formula  symmetry  theory  result
NiAu<sub>2</sub>Sn<sub>4</sub>  C2/m, no. 12  DFT (PBEsol)  near-Fermi-level density of states (DOS, window half-width ≈ 0.2 eV) 0.379 states/eV per atom; G<sub>H</sub> 32.00 GPa; isotropic Young's modulus in the Voigt–Reuss–Hill (VRH) scheme 85.48 GPa; ν<sub>VRH</sub> 0.336; polycrystalline P-wave velocity 3.548 km/s; transverse wave speed c<sub>T</sub> in a polycrystalline solid 1.765 km/s
Zr<sub>3</sub>MoRu<sub>2</sub>Si<sub>3</sub>  Amm2, no. 38  DFT-LDA  near-Fermi-level density of states (DOS, window half-width ≈ 0.2 eV) 0.358 states/eV per atom